First-principles data

The (010) facet of LaBO3 (lanthanum orthoborate) (C2/c) was studied in r2SCAN+rVV10, where its semilocal ionisation energy equals 6.36 eV and its semilocal electron affinity equals 1.06 eV.
the KNa7Pt8As8S16 (10-1) surface (P1) (against: InP) was studied in r2SCAN+rVV10 (remark: a learned potential puts a cut that couldn't be used 0.08 J/m² lower), where its semilocal ionisation energy equals 5.47 eV and its semilocal electron affinity equals 3.56 eV.
the KCuZrSe3 (010) surface (Cmcm) (against: TiO2) was studied in r2SCAN+rVV10, where its semilocal ionisation energy equals 2.11 eV and its semilocal electron affinity equals 1.61 eV.
the BaPr2Sc2O7 (001) surface (P42/mnm) (against: Si) was studied in r2SCAN+rVV10 (remark: from the mean of two faces 1.4 eV apart; 4f levels left out), where its semilocal ionisation energy equals 4.65 eV and its semilocal electron affinity equals 0.53 eV.
Within r2SCAN meta-GGA, the BaSiBO4F (010) surface (Cc) (remark: a learned potential puts a cut that couldn't be used 0.10 J/m² lower) is found to have a semilocal ionisation energy of 7.40 eV and a semilocal electron affinity of 0.82 eV.
the Cr2TiO8 (001) surface (C2/m) was studied in r2SCAN+rVV10 (remark: the crystal distorts in a learned potential), where its semilocal ionisation energy equals 8.78 eV and its semilocal electron affinity equals 6.94 eV.
Within r2SCAN+rVV10, the TlGa3(BO3)4 (01-12) surface (R-3c) (atoms: as cut) is found to have a semilocal ionisation energy of 7.59 eV and a semilocal electron affinity of 4.24 eV.
Within r2SCAN+rVV10, the (-112) facet of GeSbO3(AsO4) (P-1) is found to have a semilocal ionisation energy of 9.01 eV and a semilocal electron affinity of 5.89 eV.
the Ga3O4F (001) surface (C2/m) was studied in r2SCAN+rVV10, where its semilocal ionisation energy equals 10.27 eV and its semilocal electron affinity equals 7.33 eV.
Within r2SCAN+rVV10, the (0001) surface of CsNaLu2Te4 (P63/mmc) (remark: about 1.8 eV more on a face of like energy) is found to have a semilocal ionisation energy of 1.28 eV and a semilocal electron affinity of -0.25 eV.
Within r2SCAN meta-GGA, the Gd2MgHfO6 (111) surface (P21/c) (against: GaAs) is found to have a semilocal ionisation energy of 6.92 eV and a semilocal electron affinity of 2.10 eV.
The (11-20) surface of MgZrO3 (R3c) (against: SiC) was studied in r2SCAN meta-GGA, where its semilocal ionisation energy equals 7.45 eV and its semilocal electron affinity equals 2.07 eV.
Within r2SCAN+rVV10, the Cs2NaSb (0001) surface (P63/mmc) is found to have a semilocal ionisation energy of 1.80 eV and a semilocal electron affinity of 0.83 eV.
the K12SiTe3F10 (11-20) surface (R-3m) was studied in r2SCAN meta-GGA (remark: the crystal distorts in a learned potential), where its semilocal ionisation energy equals 2.51 eV and its semilocal electron affinity equals -0.56 eV.
Within r2SCAN meta-GGA, the (001) facet of Na2SO4 (anhydrous sodium sulfate) (Fddd) (remark: about 2.1 eV less on a face of like energy) is found to have a semilocal ionisation energy of 7.49 eV and a semilocal electron affinity of 1.52 eV.
Within r2SCAN+rVV10, the (111) surface of LiGeSeS (P1) (against: water) (remark: a learned potential puts a cut that couldn't be used 0.14 J/m² lower) is found to have a semilocal ionisation energy of 5.46 eV and a semilocal electron affinity of 3.61 eV.
Within r2SCAN+rVV10, the Zn3GaS4Cl (001) surface (I-4) is found to have a semilocal ionisation energy of 8.23 eV and a semilocal electron affinity of 5.78 eV.
the Mg3CdSe4 (010) surface (Pmn21) (atoms: as cut, against: water) was studied in r2SCAN+rVV10, where its semilocal ionisation energy equals 5.56 eV and its semilocal electron affinity equals 2.72 eV.
Within r2SCAN+rVV10, the Pb2HfO6 (010) surface (Pbcn) is found to have a semilocal ionisation energy of 7.52 eV and a semilocal electron affinity of 6.29 eV.
Within r2SCAN meta-GGA, the CdMnHf2O7 (101) surface (Cmcm) is found to have a semilocal ionisation energy of 7.00 eV and a semilocal electron affinity of 4.84 eV.
The (010) facet of LaTaO4 (lanthanum orthotantalate) (C2/c) (against: SiC) was studied in r2SCAN meta-GGA, where its semilocal ionisation energy equals 7.17 eV and its semilocal electron affinity equals 2.57 eV.
The (111) facet of Cs2HfCl6 (cesium hexachlorohafnate) (Fm-3m) was studied in r2SCAN+rVV10, where its semilocal ionisation energy equals 7.08 eV and its semilocal electron affinity equals 2.47 eV.
Within r2SCAN meta-GGA, the RbLiO (001) surface (Pnma) is found to have a semilocal ionisation energy of 1.95 eV and a semilocal electron affinity of -1.01 eV.
the MnGeO4 (100) surface (Pnma) was studied in r2SCAN+rVV10, where its semilocal ionisation energy equals 8.33 eV and its semilocal electron affinity equals 6.49 eV.